Simulation summary

Formula  Space group  System  Functional  Remark  Defect formation energy [eV]  experiment
monoclinic SnGe<sub>7</sub>Si<sub>2</sub>  Cm  neutral Ge-on-Sn antisite, vs. pure elements, 40 atoms/cell  r²SCAN  -  -0.38  -
monoclinic niobium diarsenide  C2/m  neutral vacancy on the Nb sublattice, 36-atom simulation cell, Nb-rich chemical potentials  PET-OMAD-S+D3(BJ) (machine-learned potential)  -  3.93  -
trigonal Nb<sub>2</sub>HfCN<sub>2</sub>  P-3m1  neutral vacancy on the Hf sublattice, vs. pure elements, 24 atoms/cell  PBEsol  -  2.44  -
tetragonal SnZn<sub>4</sub>SiO<sub>8</sub>  I-4  neutral vacancy on the Zn sublattice, vs. pure elements, 28 atoms/cell  PBE  doubtful: it includes the strain energy of another functional's geometry  5.91  -
BaSrCd4P4  C2/m  neutral Cd vacancy (site 1 of 2), 30-atom cell, from the pure elements  SevenNet-0 (machine-learned potential)  -  1.20  -
WMo3S6Se2  P3m1  neutral Mo vacancy (site 2 of 3), 36-atom cell, from the pure elements  LDA  doubtful: it includes the strain energy of another functional's geometry  5.80  -
FeB-type TiSi  Pnma  neutral Ti vacancy, 32-atom cell, Ti-rich  PBE  -  3.23  -
monoclinic W<sub>2</sub>ZnMgO<sub>8</sub>  P2  neutral vacancy on the W sublattice (site 2 of 2), vs. pure elements, 24 atoms/cell  PBE  -  12.63  -
cubic barium tin oxide  -  neutral vacancy on the Sn sublattice, vs. pure elements, 40 atoms/cell  revPBE+D3(BJ)  -  9.72  -
hexagonal niobium phosphide  P-6m2  neutral O interstitial, 36-atom simulation cell, Nb-rich chemical potentials  PBE  doubtful: it includes the strain energy of another functional's geometry  -1.24  -
cubic Ta<sub>4</sub>GaSe<sub>8</sub>  F-43m  neutral Ga-on-Se antisite (3-fold site), vs. pure elements, 26 atoms/cell  PBE  doubtful: it includes the strain energy of another functional's geometry  2.69  -
triclinic AlGa<sub>5</sub>P<sub>3</sub>As<sub>3</sub>  P1  neutral Al-on-P antisite (site 3 of 3), vs. pure elements, 36 atoms/cell  RPBE  doubtful: it includes the strain energy of another functional's geometry  3.12  -
trigonal Bi<sub>4</sub>PbTe<sub>7</sub>  P-3m1  neutral native Pb interstitial, vs. pure elements, 36 atoms/cell  MACE-MPA-0 (machine-learned potential)  doubtful: it includes the strain energy of another functional's geometry  0.85  -
FeSi-type cobalt monosilicide  -  neutral C interstitial, 32-atom simulation cell, Co-rich chemical potentials  PBE  doubtful: it includes the strain energy of another functional's geometry  4.82  -
cubic In<sub>2</sub>AgNa<sub>3</sub>  Fd-3m  neutral vacancy on the Ag sublattice, vs. pure elements, 24 atoms/cell  PET-OMat-S (machine-learned potential)  -  0.56  -
trigonal magnesium antimonide  -  neutral Cu interstitial, (0001) biaxial strain ε = -1.5%, 45-atom cell, Mg-rich limit  AM05  doubtful: it includes the strain energy of another functional's geometry  0.72  -
tetragonal tungsten disilicide  -  neutral vacancy on the W sublattice, 27-atom simulation cell, Si-rich chemical potentials  PBEsol  -  2.06  -
Ag6ZnIn  P4/mmm  neutral Zn vacancy, 32-atom cell, from the pure elements  PET-OMAD-S (machine-learned potential)  -  1.10  -
hexagonal MoTiSe<sub>4</sub>  P-6m2  neutral vacancy on the Ti sublattice, vs. pure elements, 24 atoms/cell  optB88-vdW  doubtful: it includes the strain energy of another functional's geometry  4.36  -
diamond cubic silicon  Fd-3m  neutral Si vacancy, vs. pure elements, 32 atoms/cell  PBE  -  3.75  Si (Fd-3m): vacancy formation energy = 3.6 eV (EPR)
cubic Be<sub>4</sub>Se<sub>3</sub>S  P-43m  neutral O interstitial, vs. pure elements, 64 atoms/cell  MACE-MPA-0 (machine-learned potential)  -  -0.81  -
orthorhombic ZnMgO<sub>2</sub>  Pmn2<sub>1</sub>  neutral vacancy on the O sublattice (next to 3 Mg and 1 Zn), +2% biaxial strain in the (001) plane (hexagonal {0001}), 32-atom supercell, referenced to the pure elements  PBEsol  -  5.45  -
hexagonal Al<sub>5</sub>Co<sub>2</sub>  P6<sub>3</sub>/mmc  neutral Al-on-Co antisite (6-fold site), 28-atom simulation cell, Co-rich chemical potentials  LDA  doubtful: it includes the strain energy of another functional's geometry  4.19  -
trigonal Nb<sub>2</sub>S<sub>3</sub>Se  P3m1  neutral vacancy on the S sublattice (site 4 of 6), vs. pure elements, 36 atoms/cell  PBE+D3(BJ)  -  2.62  -
orthorhombic Fe<sub>2</sub>Li<sub>2</sub>PAs  Cmm2  neutral Fe-on-Li antisite (next to 1 As, 4 Fe and 4 P), in-plane strain: +1% biaxial, plane: (110), cell size: 24 atoms, μ<sub>i</sub> = μ<sub>i</sub>(pure element)  SevenNet-l3i5 (machine-learned potential)  -  0.95  -
hexagonal La2O3  P-3m1  neutral La vacancy, under +1% of biaxial strain in the (0001) plane, 30-atom cell, O-rich  MACE-MPA-0 (machine-learned potential)  -  1.82  -
trigonal Si<sub>3</sub>CGe<sub>2</sub>  P3m1  neutral vacancy on the C sublattice, vs. pure elements, 24 atoms/cell  PBE  doubtful: it includes the strain energy of another functional's geometry  -1.37  -
monoclinic Ni<sub>2</sub>GeSi  P2<sub>1</sub>/m  neutral vacancy on the Ni sublattice (site 1 of 2), vs. pure elements, 32 atoms/cell  PBEsol  doubtful: it includes the strain energy of another functional's geometry  1.88  -
tetragonal nickel  I4/mmm  neutral native Ni interstitial, in-plane strain: +1.5% biaxial, plane: (001), cell size: 27 atoms, μ<sub>i</sub> = μ<sub>i</sub>(pure element)  PBE  -  5.06  -
monoclinic Ga<sub>2</sub>In<sub>4</sub>P<sub>3</sub>As<sub>3</sub>  Cm  neutral Ga-on-In antisite (site 3 of 4), vs. pure elements, 36 atoms/cell  LDA  doubtful: it includes the strain energy of another functional's geometry  -0.16  -
monoclinic AlGa<sub>2</sub>In<sub>2</sub>P<sub>5</sub>  Cm  neutral Li interstitial, vs. pure elements, 30 atoms/cell  PBE+D3(BJ)  doubtful: it includes the strain energy of another functional's geometry  0.21  -
lautite (CuAsS)  -  neutral native As interstitial, vs. pure elements, 24 atoms/cell  PET-MAD-S 1.6 (machine-learned potential)  -  2.46  -